Relaxed structures from a DFT study of CHCNH2 adsorbed on Co/Si-terminated CoSi2(110)

They can include metastable forms and reference structures, such as a clean host or a free molecule. Learned potentials proposed many of the starting structures, and made any amorphous part.

A slab (C2Co30H3NSi60), relaxed in rev-vdW-DF2 with the first 54 atoms held:
96
Lattice="11.3475 0 0 -3.7825 10.6985 0 0 0 25" pbc="T T F"
Co 0 0 6
Si 6.935 0.446 6
Si 9.456 1.337 6
Co 5.043 1.783 6
Si 0.63 2.229 6
Si 3.152 3.12 6
Co -1.261 3.566 6
Si 5.674 4.012 6
Si 8.195 4.904 6
Co 3.783 5.349 6
Si -0.63 5.795 6
Si 1.891 6.687 6
Co -2.522 7.132 6
Si 4.413 7.578 6
Si 6.935 8.47 6
Co 2.522 8.915 6
Si -1.891 9.361 6
Si 0.63 10.253 6
Si 1.261 0.446 7.891
Co 8.195 0.892 7.891
Si 3.783 1.337 7.891
Si 6.304 2.229 7.891
Co 1.891 2.675 7.891
Si 8.826 3.12 7.891
Si 0 4.012 7.891
Co 6.935 4.458 7.891
Si 2.522 4.904 7.891
Si 5.043 5.795 7.891
Co 0.63 6.241 7.891
Si 7.565 6.687 7.891
Si -1.261 7.578 7.891
Co 5.674 8.024 7.891
Si 1.261 8.47 7.891
Si 3.782 9.361 7.891
Co -0.63 9.807 7.891
Si 6.304 10.253 7.891
Co 0 0 9.783
Si 6.935 0.446 9.783
Si 9.456 1.337 9.783
Co 5.043 1.783 9.783
Si 0.63 2.229 9.783
Si 3.152 3.12 9.783
Co -1.261 3.566 9.783
Si 5.674 4.012 9.783
Si 8.195 4.904 9.783
Co 3.783 5.349 9.783
Si -0.63 5.795 9.783
Si 1.891 6.687 9.783
Co -2.522 7.132 9.783
Si 4.413 7.578 9.783
Si 6.935 8.47 9.783
Co 2.522 8.915 9.783
Si -1.891 9.361 9.783
Si 0.63 10.253 9.783
Co 1.898 2.672 11.618
Co 0.642 6.256 11.619
Co -0.622 9.805 11.617
Si 1.263 0.443 11.678
Co 8.206 0.917 11.72
Si 3.779 1.333 11.687
Si 6.275 2.217 11.698
Si 8.887 3.14 11.732
Si 0.014 4.026 11.686
Co 6.951 4.437 11.707
Si 2.524 4.902 11.697
Si 5.034 5.777 11.693
Si 7.549 6.702 11.656
Si -1.259 7.575 11.677
Co 5.646 8.013 11.654
Si 1.27 8.475 11.696
Si 3.763 9.367 11.694
Si 6.303 10.226 11.658
Si 6.841 0.424 13.473
Si 5.593 3.966 13.477
Si -0.604 5.83 13.542
Si 1.842 6.665 13.548
Co 8.816 7.117 13.511
Si 4.38 7.567 13.508
Si 6.963 8.47 13.531
Si -1.913 9.348 13.5
Co 7.55 10.695 13.509
Si 9.465 1.333 13.599
Co 4.982 1.755 13.576
Si 0.669 2.202 13.554
Si 3.082 3.097 13.558
Co -1.124 3.616 13.621
Si 8.202 4.902 13.563
Co 3.763 5.338 13.569
Co 2.497 8.907 13.581
Si 0.559 10.216 13.554
C 9.153 2.524 15.018
C 8.541 3.798 15.098
H 9.605 2.167 15.958
N 8.462 4.428 16.312
H 8.277 5.429 16.331
H 8.995 4.062 17.1

A slab (C2Co30H3NSi60), relaxed in rev-vdW-DF2 with the first 54 atoms held:
96
Lattice="11.3475 0 0 -3.7825 10.6985 0 0 0 25" pbc="T T F"
Co 0 0 6
Si 6.935 0.446 6
Si 9.456 1.337 6
Co 5.043 1.783 6
Si 0.63 2.229 6
Si 3.152 3.12 6
Co -1.261 3.566 6
Si 5.674 4.012 6
Si 8.195 4.904 6
Co 3.783 5.349 6
Si -0.63 5.795 6
Si 1.891 6.687 6
Co -2.522 7.132 6
Si 4.413 7.578 6
Si 6.935 8.47 6
Co 2.522 8.915 6
Si -1.891 9.361 6
Si 0.63 10.253 6
Si 1.261 0.446 7.891
Co 8.195 0.892 7.891
Si 3.783 1.337 7.891
Si 6.304 2.229 7.891
Co 1.891 2.675 7.891
Si 8.826 3.12 7.891
Si 0 4.012 7.891
Co 6.935 4.458 7.891
Si 2.522 4.904 7.891
Si 5.043 5.795 7.891
Co 0.63 6.241 7.891
Si 7.565 6.687 7.891
Si -1.261 7.578 7.891
Co 5.674 8.024 7.891
Si 1.261 8.47 7.891
Si 3.782 9.361 7.891
Co -0.63 9.807 7.891
Si 6.304 10.253 7.891
Co 0 0 9.783
Si 6.935 0.446 9.783
Si 9.456 1.337 9.783
Co 5.043 1.783 9.783
Si 0.63 2.229 9.783
Si 3.152 3.12 9.783
Co -1.261 3.566 9.783
Si 5.674 4.012 9.783
Si 8.195 4.904 9.783
Co 3.783 5.349 9.783
Si -0.63 5.795 9.783
Si 1.891 6.687 9.783
Co -2.522 7.132 9.783
Si 4.413 7.578 9.783
Si 6.935 8.47 9.783
Co 2.522 8.915 9.783
Si -1.891 9.361 9.783
Si 0.63 10.253 9.783
Co 6.883 4.451 11.616
Co 0.63 6.255 11.581
Co 5.703 8.019 11.603
Si 1.269 0.449 11.698
Co 8.22 0.888 11.651
Si 3.778 1.33 11.699
Si 6.322 2.223 11.651
Si 8.783 3.135 11.664
Si -0.02 4.042 11.711
Si 2.521 4.928 11.716
Si 5.029 5.813 11.689
Si 7.573 6.657 11.686
Si -1.269 7.544 11.703
Si 1.297 8.459 11.706
Si 3.806 9.344 11.686
Co -0.63 9.786 11.692
Si 6.297 10.242 11.651
Co 1.885 2.689 11.753
Co 5.151 1.765 13.488
Si 0.461 2.246 13.516
Si 3.262 3.18 13.538
Co 9.904 3.759 13.52
Co 3.781 5.544 13.546
Si -1.993 9.255 13.499
Si 0.772 10.242 13.474
Co 7.497 10.642 13.483
Si 6.99 0.375 13.556
Si 9.45 1.444 13.584
Si 5.609 4.066 13.607
Si -0.479 5.855 13.589
Si 1.775 6.665 13.564
Co 8.847 6.952 13.568
Si 4.627 7.671 13.612
Si 6.976 8.379 13.572
Co 2.619 8.819 13.578
Si 7.895 4.847 13.653
C 1.206 2.576 15.237
C 2.517 2.999 15.203
H 3.081 3.214 16.12
H -0.49 2.054 16.295
N 0.47 2.38 16.357
H 0.861 2.534 17.282

A slab (C2Co30H3NSi60), relaxed in rev-vdW-DF2 with the first 54 atoms held:
96
Lattice="11.3475 0 0 -3.7825 10.6985 0 0 0 25" pbc="T T F"
Co 0 0 6
Si 6.935 0.446 6
Si 9.456 1.337 6
Co 5.043 1.783 6
Si 0.63 2.229 6
Si 3.152 3.12 6
Co -1.261 3.566 6
Si 5.674 4.012 6
Si 8.195 4.904 6
Co 3.783 5.349 6
Si -0.63 5.795 6
Si 1.891 6.687 6
Co -2.522 7.132 6
Si 4.413 7.578 6
Si 6.935 8.47 6
Co 2.522 8.915 6
Si -1.891 9.361 6
Si 0.63 10.253 6
Si 1.261 0.446 7.891
Co 8.195 0.892 7.891
Si 3.783 1.337 7.891
Si 6.304 2.229 7.891
Co 1.891 2.675 7.891
Si 8.826 3.12 7.891
Si 0 4.012 7.891
Co 6.935 4.458 7.891
Si 2.522 4.904 7.891
Si 5.043 5.795 7.891
Co 0.63 6.241 7.891
Si 7.565 6.687 7.891
Si -1.261 7.578 7.891
Co 5.674 8.024 7.891
Si 1.261 8.47 7.891
Si 3.782 9.361 7.891
Co -0.63 9.807 7.891
Si 6.304 10.253 7.891
Co 0 0 9.783
Si 6.935 0.446 9.783
Si 9.456 1.337 9.783
Co 5.043 1.783 9.783
Si 0.63 2.229 9.783
Si 3.152 3.12 9.783
Co -1.261 3.566 9.783
Si 5.674 4.012 9.783
Si 8.195 4.904 9.783
Co 3.783 5.349 9.783
Si -0.63 5.795 9.783
Si 1.891 6.687 9.783
Co -2.522 7.132 9.783
Si 4.413 7.578 9.783
Si 6.935 8.47 9.783
Co 2.522 8.915 9.783
Si -1.891 9.361 9.783
Si 0.63 10.253 9.783
Si 3.753 1.332 11.642
Co 0.617 6.25 11.635
Co 5.657 8.019 11.586
Co -0.559 9.785 11.618
Si 1.303 0.391 11.671
Co 8.204 0.901 11.735
Si 6.302 2.282 11.655
Co 1.842 2.653 11.656
Si 8.82 3.132 11.685
Si -0.01 4.021 11.675
Co 6.941 4.496 11.659
Si 2.503 4.894 11.682
Si 5.01 5.787 11.697
Si 7.573 6.72 11.7
Si -1.271 7.591 11.69
Si 3.762 9.334 11.74
Si 6.324 10.229 11.72
Si 1.336 8.455 11.766
Si 6.78 0.477 13.412
Co 4.955 1.796 13.469
Si 3.106 3.145 13.533
Co -1.227 3.571 13.514
Si 5.608 3.997 13.489
Si 8.258 4.964 13.521
Si 4.516 7.51 13.531
Co -3.597 10.462 13.535
Si 9.591 1.257 13.592
Si 0.605 2.082 13.575
Co 3.723 5.359 13.57
Si -0.675 5.839 13.559
Si 1.793 6.632 13.562
Co -2.539 7.269 13.576
Si 6.779 8.352 13.591
Si -1.602 9.377 13.645
Si 0.661 10.222 13.588
Co 2.598 8.777 13.736
C 3.875 10.64 14.972
C 8.946 0.35 15.117
N 3.176 9.585 15.655
H 9.581 0.061 15.965
H 2.304 9.89 16.099
H 3.75 9.058 16.321

A slab (C2Co30H3NSi60), relaxed in rev-vdW-DF2 with the first 54 atoms held:
96
Lattice="11.3475 0 0 -3.7825 10.6985 0 0 0 25" pbc="T T F"
Co 0 0 6
Si 6.935 0.446 6
Si 9.456 1.337 6
Co 5.043 1.783 6
Si 0.63 2.229 6
Si 3.152 3.12 6
Co -1.261 3.566 6
Si 5.674 4.012 6
Si 8.195 4.904 6
Co 3.783 5.349 6
Si -0.63 5.795 6
Si 1.891 6.687 6
Co -2.522 7.132 6
Si 4.413 7.578 6
Si 6.935 8.47 6
Co 2.522 8.915 6
Si -1.891 9.361 6
Si 0.63 10.253 6
Si 1.261 0.446 7.891
Co 8.195 0.892 7.891
Si 3.783 1.337 7.891
Si 6.304 2.229 7.891
Co 1.891 2.675 7.891
Si 8.826 3.12 7.891
Si 0 4.012 7.891
Co 6.935 4.458 7.891
Si 2.522 4.904 7.891
Si 5.043 5.795 7.891
Co 0.63 6.241 7.891
Si 7.565 6.687 7.891
Si -1.261 7.578 7.891
Co 5.674 8.024 7.891
Si 1.261 8.47 7.891
Si 3.782 9.361 7.891
Co -0.63 9.807 7.891
Si 6.304 10.253 7.891
Co 0 0 9.783
Si 6.935 0.446 9.783
Si 9.456 1.337 9.783
Co 5.043 1.783 9.783
Si 0.63 2.229 9.783
Si 3.152 3.12 9.783
Co -1.261 3.566 9.783
Si 5.674 4.012 9.783
Si 8.195 4.904 9.783
Co 3.783 5.349 9.783
Si -0.63 5.795 9.783
Si 1.891 6.687 9.783
Co -2.522 7.132 9.783
Si 4.413 7.578 9.783
Si 6.935 8.47 9.783
Co 2.522 8.915 9.783
Si -1.891 9.361 9.783
Si 0.63 10.253 9.783
Si 1.305 0.42 11.628
Co 6.904 4.449 11.615
Co 0.651 6.268 11.596
Co 5.667 7.997 11.627
Co -0.605 9.789 11.63
Si 6.294 10.204 11.632
Co 8.214 0.917 11.746
Si 3.781 1.334 11.69
Si 6.275 2.229 11.703
Co 1.858 2.689 11.731
Si 8.825 3.154 11.695
Si -0.029 4.049 11.708
Si 2.528 4.928 11.702
Si 5.014 5.782 11.716
Si 7.576 6.681 11.688
Si -1.271 7.566 11.69
Si 1.298 8.477 11.716
Si 3.781 9.355 11.697
Co -3.763 10.654 13.422
Si 6.87 0.411 13.501
Si 3.192 3.153 13.513
Si 8.052 4.913 13.539
Si -0.536 5.899 13.521
Si 4.463 7.608 13.544
Si 6.955 8.436 13.536
Si -1.891 9.316 13.522
Si 0.603 10.228 13.547
Si 9.513 1.308 13.591
Co 5.018 1.772 13.575
Si 0.591 2.179 13.568
Co 10.005 3.773 13.602
Si 5.682 4.026 13.563
Co 3.77 5.374 13.595
Si 1.838 6.656 13.567
Co 8.835 7.078 13.58
Co 2.539 8.893 13.594
C 9.729 2.416 15.101
C -0.247 2.812 15.172
H 9.023 2.598 15.919
H 1.214 3.903 16.111
N 0.329 3.42 16.252
H -0.278 3.834 16.957

A slab (C2Co30H3NSi60), relaxed in rev-vdW-DF2 with the first 54 atoms held:
96
Lattice="11.3475 0 0 -3.7825 10.6985 0 0 0 25" pbc="T T F"
Co 0 0 6
Si 6.935 0.446 6
Si 9.456 1.337 6
Co 5.043 1.783 6
Si 0.63 2.229 6
Si 3.152 3.12 6
Co -1.261 3.566 6
Si 5.674 4.012 6
Si 8.195 4.904 6
Co 3.783 5.349 6
Si -0.63 5.795 6
Si 1.891 6.687 6
Co -2.522 7.132 6
Si 4.413 7.578 6
Si 6.935 8.47 6
Co 2.522 8.915 6
Si -1.891 9.361 6
Si 0.63 10.253 6
Si 1.261 0.446 7.891
Co 8.195 0.892 7.891
Si 3.783 1.337 7.891
Si 6.304 2.229 7.891
Co 1.891 2.675 7.891
Si 8.826 3.12 7.891
Si 0 4.012 7.891
Co 6.935 4.458 7.891
Si 2.522 4.904 7.891
Si 5.043 5.795 7.891
Co 0.63 6.241 7.891
Si 7.565 6.687 7.891
Si -1.261 7.578 7.891
Co 5.674 8.024 7.891
Si 1.261 8.47 7.891
Si 3.782 9.361 7.891
Co -0.63 9.807 7.891
Si 6.304 10.253 7.891
Co 0 0 9.783
Si 6.935 0.446 9.783
Si 9.456 1.337 9.783
Co 5.043 1.783 9.783
Si 0.63 2.229 9.783
Si 3.152 3.12 9.783
Co -1.261 3.566 9.783
Si 5.674 4.012 9.783
Si 8.195 4.904 9.783
Co 3.783 5.349 9.783
Si -0.63 5.795 9.783
Si 1.891 6.687 9.783
Co -2.522 7.132 9.783
Si 4.413 7.578 9.783
Si 6.935 8.47 9.783
Co 2.522 8.915 9.783
Si -1.891 9.361 9.783
Si 0.63 10.253 9.783
Co 8.184 0.871 11.62
Co 1.921 2.677 11.62
Co 5.667 8.023 11.608
Si 1.247 0.454 11.698
Si 3.802 1.353 11.698
Si 6.313 2.239 11.701
Si 8.852 3.068 11.662
Si 0.024 4.008 11.663
Co 6.959 4.459 11.669
Si 2.505 4.926 11.683
Si 5.033 5.798 11.717
Co 0.58 6.257 11.661
Si 7.535 6.687 11.667
Si -1.327 7.56 11.739
Si 1.266 8.471 11.695
Si 3.763 9.356 11.711
Co -0.64 9.801 11.71
Si 6.309 10.258 11.684
Si 9.409 1.32 13.535
Co -1.152 3.49 13.503
Si 8.332 4.744 13.489
Si -2.003 9.286 13.483
Si 0.706 10.323 13.492
Co 11.326 0.006 13.578
Si 6.967 0.502 13.578
Co 5.058 1.86 13.558
Si 0.738 2.204 13.551
Si 3.147 3.157 13.563
Si 5.718 4.185 13.617
Co 3.698 5.407 13.551
Si -0.686 5.787 13.586
Si 1.811 6.721 13.553
Co 8.599 7.073 13.648
Si 4.448 7.629 13.562
Si 6.793 8.516 13.56
Co 2.514 8.928 13.581
C 7.027 4.858 14.933
C 7.583 6.195 15.066
H 7.005 4.261 15.859
N 7.734 6.683 16.307
H 8.238 7.551 16.465
H 7.373 6.188 17.122
